Mo(110) surface with a 1/2 ML (2×1) oxygen overlayer in threefold sites, surface Mo atom (bonded to O and 10 Mo, and to Cl of the adsorbate; 1.1 Å below the adsorbate-free surface's top heavy atom; one of 3 alike) beside the adsorbed product of the step HfCl4 → HfCl3* + Cl*, adsorbed at an areal density of 0.89/nm² by r²SCAN on r²SCAN+rVV10 geometries (remark: the product may have lower forms) -> Bader charge of Mo (ground state) 0.51 e, Bader charge of Mo (with the core hole, counting its charge) 0.06 e, range of the initial-state Mo 3d5/2 shifts over the like atoms (highest less lowest) 0.14 eV